novgorodovaite (CaCH₂O₃Cl), +2% equibiaxial strain in (001) by r²SCAN => strain energy Es 3.444 meV/atom, average in-plane normal stress (+ tensile, − compressive) 2.629 GPa
cubic PbCsCl₃, -0.8% equibiaxial strain in (111) by PBEsol => strain energy Es 0.378 meV/atom, average in-plane normal stress (+ tensile, − compressive) -0.180 GPa
hcp Zn (P6₃/mmc), uniaxial strain ∥ [0001]: +2%, transverse dimensions constant by PET-OMat-S (machine-learned potential) (remark: doubtful: it relaxed to a cell whose proportions differ from the given one's by over 8%) => strain energy Es 1.047 meV/atom, longitudinal stress in uniaxial tension (+) or compression (−) 1.055 GPa
tetragonal ordered Cd₀.₂Hg₀.₈S (I4̄m2), uniaxial strain ∥ [110]: +4.5%, transverse dimensions constant by PET-OMat-S (machine-learned potential) => strain energy Es 10.01 meV/atom, longitudinal stress in uniaxial tension (+) or compression (−) 2.577 GPa